Task: estimate the DFT-r2SCAN result for cubic NiP2.
Answer: ΔH_f -0.43 eV per atom
In the lab, NiP2 (C2/c) shows a formation enthalpy of -40 kcal/mol (298 K).

Task: estimate the r2SCAN+rVV10 result for PbVO3(OH) in P-1, #2.
Answer: average volume per atom 13.7 Å³/atom